Simulation summary

amorphous phase of In-Ga-Zn-O with 2:1:1 cation stoichiometry, O atom (neighbours Zn at 1.98 Å (which has 5 O), In at 2.07 Å (6 O), In at 2.15 Å (7 O), In at 2.28 Å (6 O)), non-defective cell, melt-quench realization 8, spectrum broadened by 1 eV, photon energies calibrated using the experimental ZnO peak by LAK with a full core hole on r²SCAN geometries (remark: such values missed their lab check; a learned potential made the glass) => O K-edge absorption onset at a cross section of 0.25 Mb 532.03 eV, centroid energy of the O K-edge absorption spectrum between 528 and 548 eV 538.49 eV, E$_{peak}$ (O K-edge XAS, peak 1 of 2) 533.9 eV, O K-edge absorption peak energy (2nd of 2 peaks) 538.4 eV
iodine transfer from adsorbed CH$_{3}$I to the Si-terminated HfSi(210) surface (b < c < a setting) to form adsorbed CH$_{3}$ by optB88-vdW//rev-vdW-DF2 (remark: not checked against measurements) => Δ$_{r}$E for separately adsorbed species -0.98 eV
SiHI2 adsorbed on Si-terminated tetragonal WSi2(112) precovered with 14.5 F per nm², 1.24 nm² cell by r²SCAN+rVV10//rev-vdW-DF2 (remark: the same calculation in rev-vdW-DF2 missed its lab check on clean surfaces; the surface itself rearranges; the layer rearranges into a higher form than its reference, and a lower one may exist; the layer has a lower arrangement that the search missed; may include a further rebuilding of the surface) => formation energy w.r.t. HI(g) + SiH$_{4}$(g) + H$_{2}$(g) -2.44 eV
aqueous oxidation of the Si-Si bond of SiH(OSiH3)(SiH3)-SiH3 (a cluster model of silicon's native oxide) by H2SO5, nonconcerted oxidation, 3 additional explicit H₂O, 1 M preformed etchant complex by r²SCAN-D4/SMD//B3LYP-D4 (remark: this method missed its lab check) => G$_{rel}$ of the reactant complex (RC) at 25 °C, with the infinitely separated reactants set to zero 30.0 kJ/mol, free energy of TS1 (Si–O formation with H transfer) relative to the isolated reactants at 25 °C 101.1 kJ/mol, relative Gibbs energy of the intermediate adduct (25 °C, separated reactants taken as zero) 80.2 kJ/mol, free energy of the second transition state (Si–O bond forming, Si–Si and O–O bonds breaking, hydrogen transfer) with respect to the isolated reactants at 25 °C 71.9 kJ/mol, relative Gibbs energy of the post-reaction complex (25 °C, separated reactants as zero) -485.8 kJ/mol